DFT results

| formula | space group | method | linear birefringence | refractive index n |
|---|---|---|---|---|
| LiTbMgWN4 | Pc | r2SCAN, of the electrons alone, at long wavelengths | 0.099 | 2.258 |
| Al3As3SZn | #31 | HSEsol, of the electrons alone, at long wavelengths | 0.022 | 2.760 |
| Li2S3Zr | #12 | r2SCAN, of the electrons alone, at long wavelengths | 0.320 | 2.546 |
| Al3Ge3Li4Nb5O25 | #1 | r2SCAN, of the electrons alone, at long wavelengths | 0.052 | 2.063 |
| ordered Mg0.5Zn0.5P2 | #76 | HSEsol, of the electrons alone, at long wavelengths | 0.140 | 2.760 |
| BeGa2ThN4 | P3121 | r2SCAN, of the electrons alone, at long wavelengths | 0.111 | 2.635 |
| AlNO12Si3Ti3 | #146 | r2SCAN, of the electrons alone, at long wavelengths | 0.123 | 2.038 |
| CdGaAlSiAs4 | Pc | r2SCANh, of the electrons alone, at long wavelengths | 0.065 | 3.099 |
| CN2Sr | #58 | r2SCANh, of the electrons alone, at long wavelengths | 0.292 | 1.718 |
| K2NaS3SbSe | #4 | r2SCAN, of the electrons alone, at long wavelengths | 0.060 | 2.031 |
| ordered Ge0.5Si0.5As | #8 | r2SCAN, of the electrons alone, at long wavelengths | 0.575 | 2.919 |
| B2F2O7P2 | #148 | r2SCAN, of the electrons alone, at long wavelengths | 0.073 | 1.530 |